Computed values

| formula | space group | theory | static k value |
|---|---|---|---|
| TaWO5(ClO2) | P-1 | r2SCAN+rVV10 | 30.0 |
| Sc2Cs3Cl9 | #167 | r2SCAN+rVV10 | 6.2 |
| β-zirconium nitride bromide | - | r2SCAN+rVV10 | 11.5 |
| LiBePdBr5 | Pm | r2SCAN+rVV10 | 6.1 |